HSE06 gives a defect pair of O on the N site and Zn on the Ga site in wurtzite GaN (space group #186) (lowest-energy configuration for each charge state) (remark: not checked against measurements) a hydrostatic strain-induced shift in formation energy for charge state q = 0 at ΔV/V = -1.5% of 31 meV, a hydrostatic strain-induced shift in formation energy for charge state q = 0 at ΔV/V = +1.5% of -33 meV, an E_form(ε_biax = -2%) − E_form(ε_biax = 0), (001) plane, q = 0 of 58 meV, an E_form(ε_biax = +2%) − E_form(ε_biax = 0), (001) plane, q = 0 of -91 meV, a change in defect formation energy at -1% strain under uniaxial stress along [100] for charge state 0, most favorable orientation of 9 meV and a change in defect formation energy at +1% strain under uniaxial stress along [100] for charge state 0, most favorable orientation of -16 meV.
HSE06 on r2SCAN geometries gives an O atom (bonded to 3 Ga; 2.50 Å from the defect) at an O vacancy (charge +2; the missing O was bonded to 1 In and 2 Ga; nearest metals Ga at 1.7 Å, Ga at 2.0 Å, In at 2.5 Å, Ga at 3.0 Å and Ga at 3.0 Å) in amorphous In-Ga oxide (In:Ga = 1:2) (remark: such values missed their lab check; a learned potential made the glass) a NQCC C_Q for ¹⁷O of 5.96 MHz.
HSE06 gives a defect pair of Ga on the Al site and Ga on the Al site in sapphire (Al2O3) (charge -1, spin 1/2, about C1 symmetry, nucleus: Ga with 4 O at 1.98 to 2.27 Å, part of the defect and with the most spin) (remark: this charge is never the stable one) a CQ(⁶⁹Ga) of 21.8 MHz, an electric field gradient asymmetry parameter of 0.10, a Voronoi spin population of the atom of 0.435 electrons, a spin-up minus spin-down s occupation in the atom's PAW sphere of 0.423 electrons, a site-projected net spin of p character (PAW sphere) of 0.007 electrons and an integrated d spin density inside the atomic PAW sphere of 0.001 electrons.
HSE06 on r2SCAN geometries gives chlorine replacing carbon at the silicon-core 30° Shockley partial basal dislocation in SiC (space group #186) (4H polytype, Burgers vector 1/3⟨1-100⟩, line along ⟨11-20⟩, glide plane (0001), core structure: glide set, with its core atoms paired along the line, one defect per 12.3 Å of line) (remark: the same calculation in r2SCAN missed its lab check in Si) a binding energy to the dislocation (positive = attractive) at a Fermi level 0.72 eV above the VBM of 0.96 eV and a binding energy to the dislocation (positive = attractive) at a Fermi level 2.96 eV above the VBM of 1.47 eV.
rev-vdW-DF2 predicts that the band of the N-N stretch of NH2 bonded to N and Rh (mixed with the wag of NH2 bonded to N and Rh; one mode per cell) at the reacting site after the step N2H4 → NHNH2* + H* (N2H4 dissociates at a bond to H) on bare Rh(111) surface (simulation cell of 1.0 nm²) (remark: not checked against measurements; the product may have lower forms) has an out-of-plane IR intensity per cell of 2.5 km/mol.
one-shot HSE06 on r2SCAN+rVV10 orbitals and geometries predicts that a substrate-free ZrO2 film 6 cation layers thick, cut parallel to the (101) plane of the tetragonal P42/nmc crystal (indices based on a 3.6 × 3.6 × 5.2 Å unit cell, no adsorbates, 2 Nd_Zr + 1 V_O per 45 Å² cell, dopants at the slab center) (remark: not checked against measurements; the doped film is only metastable; includes a rearrangement of a face) has a solution energy of Nd taking up hexagonal Nd2O3 and giving off monoclinic ZrO2 of -0.182 eV per Nd.
r2SCAN+rVV10 predicts that the Mn_2 cluster on α-cristobalite SiO2(101) (2.4 OSiMe3/nm², 2.4 OH/nm²) (not reacted with the substrate) (remark: this method missed its lab check; may include a change of the surface itself; an atom lies within the surface; rests on an intact structure that is metastable against reacting with the surface) has an energy change on going from the flat-lying to the heaped or upright form of -0.12 eV.
DD-RSH-CAM predicts that Mn on the Zn site in ordered Mg0.125Zn0.875Se (space group #216) (chemically ordered alloy, 4b site, 4 Se neighbors, mean bond length 2.47 Å) (remark: this method missed its lab check) has an only stable charge state q of 0.00 e.
r2SCAN+rVV10 predicts that the reaction O-InMe2* + O3 → O-InMe(OOOMe)* (oxidant's insertion; following O-H* + InMe3 → O-InMe2* + CH4; the grafted In is bonded to one O and one OH of the surface) on hydroxylated bixbyite In2O3(111), with 3.4 bridging OH per nm² (1.78 nm² cell) has an In-O internuclear distance across the new bond in the optimized product structure of 2.13 Å and a C-O internuclear distance across the new bond in the optimized product structure of 1.43 Å.
r2SCAN+rVV10 predicts that ferroelectric orthorhombic (Pca2_1) Hf0.5Zr0.5O2(001) sandwiched between short-circuited Si-terminated CoSi2(001) electrodes (8 cation planes thick, ordered alloy, fluorite-type CoSi2 strained to fit the film, abrupt single-domain model, polarization counted from cubic fluorite, with 1/2 O removed for each outermost cation at its top interface, polarized away from the top interface) (remark: not checked against measurements; the electrode is strained by up to 5.1%; includes any change in the interface's reconstruction) has an uncorrected energy cost of removing oxygen from the stoichiometric interface, with O2 at 0 K as reference of 4.56 eV per O removed.
RPBE + transition-state theory with a kT/h prefactor gives a normal Si-N bond near the interface of a nitrided SiO2 layer on the polar faces of 4H-SiC (1.6 Å into the amorphous SiO2 from interface 1, the Si face, (0001), of 4H-SiC against nitrided SiO2, total charge 0, reaction: Si-N + H2O → Si-OH + H-N) (remark: one path at one site in one model; may include a change elsewhere in the stack; not checked against measurements) a log10 kf (kf in s⁻¹, ZPE-corrected) at 125 °C of -4.6, a log10 kf (kf in s⁻¹, ZPE-corrected) at 400 °C of 2.8, a common logarithm of the zero-point-corrected back-reaction rate in s⁻¹ at 125 °C of 3.2 and a common logarithm of the zero-point-corrected back-reaction rate in s⁻¹ at 400 °C of 7.4.
r²SCAN predicts that an O atom (bonded to 4 In; to 3 In and 1 Ga without the defect; 3.94 Å from the defect) at interstitial H (charge -1; as a hydroxyl; nearest metals In at 2.5 Å, Ga at 2.7 Å, In at 2.8 Å, In at 2.8 Å and Ga at 2.9 Å) in amorphous In-Ga mixed oxide with a molar In-to-Ga ratio of 2:1 (remark: such values missed their lab check; a learned potential made the glass; it may ionize in a larger cell; metals trap two of the electrons, and in HSE06 such forms are almost never as stable as charge +1; includes a lasting rearrangement of the glass) has a NQCC C_Q for ¹⁷O of 1.75 MHz and a quadrupolar asymmetry parameter ηQ of 0.42.